[r2SCAN+rVV10 on r2SCAN geometries] initially bare W(110), then modified (added O: 3.5 per nm²), recoil ejection of W from the surface, kick along the outward normal to the W atom, which has 10 W-W and 1 W-O bonds to the surface and lies 1.15 Å below the highest atom, 0.85 nm² cell at 0 K (remark: the same calculation in r2SCAN missed its lab check on differences between elements' cohesive energies; the free atom's calculated spin isn't the real one's): energy to remove a neutral W atom to infinity without relaxation = 10.97 eV
[PBEsol] diffusion of the interstitial N along the (103)[010] symmetric tilt grain boundary in C11b MoSi2 (remark: not checked against measurements): activation energy for migration along [010] = 0.82 eV, activation energy for migration along [-301] = 1.88 eV, lowest activation energy for migration along the boundary minus that in the bulk = -0.12 eV, migration barrier in the easiest direction minus the bulk's, plus the segregation energy = -1.33 eV
[r2SCAN+rVV10//rev-vdW-DF2] reaction MoCp2Cl2* → MoCpCl2* + (Cp)* on Mo(110) precovered with 9.1 NH per nm², supercell area of 1.75 nm² (remark: the same calculation in rev-vdW-DF2 missed its lab check on clean surfaces' barriers; the layer rearranges into a higher form than its reference, and a lower one may exist; an adsorbed state may be short-lived; the layer has a lower arrangement that the search missed; only an estimate, as no saddle converged): E_a from the adsorbed reactant = 0.46 eV
[r2SCAN on r2SCAN+rVV10 geometries] Cu(111) (clean surface), C atom (bonded to 3 H and C; C-C 1.51 Å; one of 6 alike) of intact adsorbed Ti(OiPr)4, areal coverage of 0.67 per square nanometer: Bader atomic charge q(C) in the electronic ground state = 0.00 e, CLS_max − CLS_min for C 1s over like atoms (initial state) = 0.11 eV
[r2SCAN+rVV10] WF6* on rutile GeO2(110) fluorinated with 5.6 on-top and 5.6 bridging F per nm², intact molecule, surface coverage 0.93 nm^-2: deformation energy of the surface = 0.00 eV, deformation energy of the adsorbate = 0.00 eV, adsorbate-slab interaction energy, excluding deformation energies = -0.35 eV, nonlocal dispersion contribution to the adsorption energy = -0.25 eV
[r2SCAN] additional Cl atom in a-Ir45Ta55, in one cell, at the highest saddle of the easiest endless path, with nearby atoms Ir 2.27, Ta 2.31, Ta 2.34, Ta 2.40, Ta 2.49, Ta 2.90 Å away (remark: a learned potential made the glass): q_Bader(Cl) = -1.02 e, partial atomic volume Ω_Cl (rough estimate) = 17.0 Å^3, maximum host-atom displacement (Ta atom) = 0.69 Å
[HSE06//r2SCAN+rVV10] OH-terminated Si(111) face (OH:Si = 1:1 in the top layer) after 5.2 OH per nm² are replaced by Cl, removal of one surface atom as SiCl4(g), 1.15 nm² supercell (remark: not checked against measurements; an upper bound): removal energy at the easiest site found, with any ligands taken from the surface = 6.13 eV
[HSE06 on r2SCAN geometries] a-In-Ga-O (cation ratio In:Ga = 2:1), metal atom (of those within 4 Å) whose 1s level changes most at interstitial H (charge +1) (remark: such values missed their lab check; a learned potential made the glass; some sites include a lasting rearrangement of the glass): site-averaged magnitude of the ⁷¹Ga NMR quadrupolar coupling C_Q (14 such Ga sites) = 21.8 MHz, minimum absolute ⁷¹Ga quadrupolar coupling constant C_Q among 14 sites where that atom is Ga = 15.2 MHz, largest absolute ⁷¹Ga NQCC (C_Q) across 14 sites where that atom is Ga = 27.8 MHz, 1σ site-to-site scatter of the unsigned ⁷¹Ga quadrupole coupling C_Q (e²qQ/h) for 14 sites where the atom in question is Ga = 4.0 MHz, average magnitude of ⁷¹Ga C_Q in GaO_4 environments (7 sites) = 19.7 MHz, average magnitude of ⁷¹Ga C_Q in GaO_5 environments (4 sites) = 23.3 MHz
[r2SCAN] monoclinic (P21/c) ZrO2 with Ca on 6.25% of the cation sites and Nb on 12.5% of the cation sites, stress-free, one quasi-random Zr26Nb4Ca2O64 cell: mean strain-clamped static permittivity, electronic plus ionic = 21.5, smallest principal value of ε_r^S (static) = 17.3, intermediate principal component of the static permittivity tensor (clamped) = 22.5, largest principal low-frequency dielectric constant, clamped (fixed strain) = 24.7
[rev-vdW-DF2] alpha-cristobalite SiO2 (101) surface carrying 4.9 × 10¹⁴ single silanols/cm², band of the C-C stretch of CH2 bonded to two C (mixed with the rock of CH2 bonded to two C; the 2nd highest in wavenumber of 4 such; one mode per cell) at the reacting site after the step O-H* + Ir(EtCp)(cod) → O-Ir(cod)* + EtCpH (cod = 1,5-cyclooctadiene), 1.6 nm² surface cell (remark: the product may have lower forms): mean bond length ⟨r⟩ of the stretching bonds = 1.533 Å
[TASK on r2SCAN geometries] In2O3:Sb (Ia-3, [Sb] = 4.8×10²⁰ cm⁻³, 1.56% of In sites), neutral impurity under periodic boundary conditions, site surrounded by 6 O, cell held at the undoped r2SCAN lattice, without spin-orbit coupling (remark: the same calculation in HSE06 missed its lab check; the Fermi level is uncertain): Fermi energy E_F above the valence-band maximum (VBM) = 3.611 eV, optical band gap widening = 0.963 eV
[r2SCAN ΔSCF on r2SCAN+rVV10 geometries] hydroxylated β-Ga2O3(010) surface with 5.8 terminal and 5.8 bridging OH groups per nm², Zr atom (in Cl3Zr; bonded to 3 Cl, and to 3 O of the surface) of the adsorbed product of the step O-H* + ZrCl4 → O-ZrCl3* + HCl, areal coverage of 0.73 per square nanometer (remark: not checked against measurements; the product may have lower forms; less sure for a transition metal in a compound): XPS chemical shift of Zr 3d5/2 vs. Zr bonded to 4 Cl in ZrCl4(g) = -1.89 eV, initial-state component of the Zr 3d5/2 binding energy shift with respect to Zr coordinated by 4 Cl atoms in gaseous ZrCl4 = -0.87 eV, screening term in ΔE_B(Zr 3d5/2) relative to Zr bound to 4 Cl in ZrCl4(g) = -1.02 eV
[DD-PBE0 on HSE06 geometries] ordered Hf0.5Zr0.5O2 (No. 7), Ta–O defect pair (Ta_Hf–O_i), polar orthorhombic phase, Hf and Zr in alternate (001) planes, charge -2, spin 1/2, about C1 symmetry, nucleus: O with 1 Ta at 2.12 Å, 2 Zr at 2.17 to 2.21 Å and 1 Hf at 2.27 Å, 2.12 Å from the atom with the most spin: Fermi contact hyperfine coupling a_iso of ¹⁷O = 0.43 MHz, A_dip(¹⁷O) (A∥ = A_iso + 2A_dip) = -3.38 MHz, ¹⁷O quadrupole coupling constant = 1.44 MHz, site spin magnetisation (Voronoi-cell integration) = 0.034 electrons
[PBE0-D3(BJ)/SMD//B3LYP-D4 with no outer waters] complexation equilibrium [Co(H2O)6]²⁺ + C6H12NO4⁻ ⇌ [Co(C6H12NO4)(H2O)2]⁺ + 4 H2O in water, ligand, in any protonation state: bicinate (remark: the same calculation in ωB97M-V/SMD missed its lab check; the method's mean absolute error on like measurements is 10.0 log units): log10 of the association constant at 25 °C = 17.3
[r2SCAN on HSE06 geometries] A-La2O3, N–N defect pair (N_O–N_O), +1 charge state, S = 1/2, on a 6-fold coordinated O site (mean O–La distance 2.73 Å) and a 4-fold one (mean O–La distance 2.39 Å), near-Cs symmetry (remark: this charge is never the stable one): sum of La atomic spin populations = 0.10 electrons, sum of N atomic spin populations = 0.84 electrons, sum of O atomic spin populations = 0.06 electrons
[harmonic transition-state theory on optB88-vdW//rev-vdW-DF2] the reaction RhF6* + H* → RhF5* + HF* on Si-terminated MnP-type RhSi(011) (axes b < a < c) precovered with 12.6 H per nm², 1.58 nm² cell (remark: the same calculation in rev-vdW-DF2 missed its lab check on clean surfaces' barriers; it may split as it lands; the layer rearranges into a higher form than its reference, and a lower one may exist; only an estimate, as no saddle converged; may be too fast, as any rise to the separated fragments isn't counted): log10(k_f/s⁻¹) at 200 °C, per site at unit coverages = -0.7, log10(k_f/s⁻¹) at 300 °C, per site at unit coverages = 1.8, log10(k_f/s⁻¹) at 400 °C, per site at unit coverages = 3.5